## β-SiC, tungsten at the silicon position, q = +1, S = 1/2, n<sub>def</sub> = 1 × 10²⁰ cm⁻³, no scattering by free electrons or holes
HSE06 (partly with r2SCAN force constants) + T-matrix and Boltzmann transport results
remark: the same calculation in r2SCAN missed its lab check on dopants that give free carriers; the defect's scattering is probably a little low; leaves out scattering by the defect's spin or reorientation; from a small supercell, whose images affect the defect strongly; the force constants are rough
average defect scattering rate of 2 THz phonons from the force-constant difference alone: 0.35 ns⁻¹
average defect scattering rate of 3 THz phonons from the force-constant difference alone: 2.1 ns⁻¹
average defect scattering rate of 4 THz phonons from the force-constant difference alone: 8.8 ns⁻¹
average defect scattering rate of 6 THz phonons from the force-constant difference alone: 85 ns⁻¹
average defect scattering rate of 8 THz phonons from the force-constant difference alone: 140 ns⁻¹
average defect scattering rate of 12 THz phonons from the force-constant difference alone: 58 ns⁻¹

## α-Ga<sub>2</sub>O<sub>3</sub> (#167), nickel at the gallium position, charge state -1, 2 unpaired electrons, free-carrier scattering neglected, defect concentration 1 × 10²⁰ cm⁻³
HSE06 (partly with r2SCAN force constants) + T-matrix and Boltzmann transport results
remark: the same calculation in r2SCAN missed its lab check on dopants that give free carriers; the defect's scattering is probably a little low; leaves out scattering by the defect's spin or reorientation
average defect scattering rate of 1.5 THz phonons from the force-constant difference alone: 0.083 ns⁻¹
average defect scattering rate of 2 THz phonons from the force-constant difference alone: 0.33 ns⁻¹
average defect scattering rate of 3 THz phonons from the force-constant difference alone: 2.7 ns⁻¹
average defect scattering rate of 4 THz phonons from the force-constant difference alone: 15 ns⁻¹
average defect scattering rate of 6 THz phonons from the force-constant difference alone: 12 ns⁻¹
average defect scattering rate of 8 THz phonons from the force-constant difference alone: 24 ns⁻¹

## wurtzite GaN (P63mc), Mn on Ga's site, charge +2, 2 unpaired electrons, no free-carrier scattering, 1e20 defects/cm³
PBEsol (partly with r2SCAN force constants) + T-matrix and Boltzmann transport results
remark: the same calculation in r2SCAN missed its lab check on dopants that give free carriers; the defect's scattering is probably a little low; leaves out scattering by the defect's spin or reorientation; the change in the bonds probably reaches beyond the atoms calculated; from a small supercell, whose images affect the defect strongly
average defect scattering rate of 1 THz phonons from the force-constant difference alone: 0.017 ns⁻¹
average defect scattering rate of 1.5 THz phonons from the force-constant difference alone: 0.10 ns⁻¹
average defect scattering rate of 2 THz phonons from the force-constant difference alone: 0.38 ns⁻¹
average defect scattering rate of 3 THz phonons from the force-constant difference alone: 2.9 ns⁻¹
average defect scattering rate of 4 THz phonons from the force-constant difference alone: 18 ns⁻¹
average defect scattering rate of 6 THz phonons from the force-constant difference alone: 50 ns⁻¹

## alpha-Al<sub>2</sub>O<sub>3</sub>, carbon at the aluminum position, [defect] = 1×10²⁰ cm⁻³, q = -1, ignoring scattering from mobile carriers
HSE06 (partly with r2SCAN force constants) + T-matrix and Boltzmann transport results
remark: the same calculation in r2SCAN missed its lab check on dopants that give free carriers; the defect's scattering is probably a little low
average defect scattering rate of 2 THz phonons from the force-constant difference alone: 1.1 ns⁻¹
average defect scattering rate of 3 THz phonons from the force-constant difference alone: 6.4 ns⁻¹
average defect scattering rate of 4 THz phonons from the force-constant difference alone: 32 ns⁻¹
average defect scattering rate of 6 THz phonons from the force-constant difference alone: 220 ns⁻¹
average defect scattering rate of 8 THz phonons from the force-constant difference alone: 170 ns⁻¹
average defect scattering rate of 12 THz phonons from the force-constant difference alone: 200 ns⁻¹

## wurtzite AlN (P63mc), Pd on Al's site, charge -3, no free-carrier scattering, 1e20 defects/cm³
r2SCAN + T-matrix and Boltzmann transport results
remark: this method missed its lab check on dopants that give free carriers; the defect's scattering is probably a little low
average defect scattering rate of 2 THz phonons from the force-constant difference alone: 0.99 ns⁻¹
average defect scattering rate of 3 THz phonons from the force-constant difference alone: 21 ns⁻¹
average defect scattering rate of 4 THz phonons from the force-constant difference alone: 28 ns⁻¹
average defect scattering rate of 6 THz phonons from the force-constant difference alone: 170 ns⁻¹
average defect scattering rate of 8 THz phonons from the force-constant difference alone: 190 ns⁻¹
average defect scattering rate of 12 THz phonons from the force-constant difference alone: 190 ns⁻¹

## β-Si<sub>3</sub>N<sub>4</sub> (#176), aluminum at the silicon position, 1 × 10²⁰ cm⁻³ neutral defects, each with 1 unpaired spin
r2SCAN + T-matrix and Boltzmann transport results
remark: this method missed its lab check; leaves out scattering by the defect's spin or reorientation; this method makes the pure crystal's conductivity far too high; sensitive to a small gap between the defect's levels
average defect scattering rate of 2 THz phonons from the force-constant difference alone: 0.65 ns⁻¹
average defect scattering rate of 3 THz phonons from the force-constant difference alone: 6.7 ns⁻¹
average defect scattering rate of 4 THz phonons from the force-constant difference alone: 10 ns⁻¹
average defect scattering rate of 6 THz phonons from the force-constant difference alone: 66 ns⁻¹
average defect scattering rate of 8 THz phonons from the force-constant difference alone: 120 ns⁻¹
average defect scattering rate of 12 THz phonons from the force-constant difference alone: 100 ns⁻¹

## GaAs, chlorine interstitial, [defect] = 1×10²⁰ cm⁻³, q = +1, ignoring scattering from mobile carriers
PBEsol (partly with r2SCAN force constants) + T-matrix and Boltzmann transport results
remark: the same calculation in r2SCAN missed its lab check on dopants that give free carriers; the defect's scattering is probably a little low; from a small supercell, whose images affect the defect strongly; rough, as an atom is too loosely held to be harmonic
average defect scattering rate of 0.5 THz phonons from the force-constant difference alone: 0.035 ns⁻¹
average defect scattering rate of 1 THz phonons from the force-constant difference alone: 1.2 ns⁻¹
average defect scattering rate of 1.5 THz phonons from the force-constant difference alone: 60 ns⁻¹
average defect scattering rate of 2 THz phonons from the force-constant difference alone: 66 ns⁻¹
average defect scattering rate of 3 THz phonons from the force-constant difference alone: 50 ns⁻¹
average defect scattering rate of 4 THz phonons from the force-constant difference alone: 29 ns⁻¹

## baddeleyite (ZrO<sub>2</sub>), tin at the zirconium position, neutral charge state, defect density 1×10²⁰ cm⁻³
HSE06 (partly with r2SCAN force constants) + T-matrix and Boltzmann transport results
remark: the same calculation in r2SCAN missed its lab check; the host's anharmonic force constants fit less well than usual
average defect scattering rate of 1.5 THz phonons from the force-constant difference alone: 2.2 ns⁻¹
average defect scattering rate of 2 THz phonons from the force-constant difference alone: 9.4 ns⁻¹
average defect scattering rate of 3 THz phonons from the force-constant difference alone: 64 ns⁻¹
average defect scattering rate of 6 THz phonons from the force-constant difference alone: 25 ns⁻¹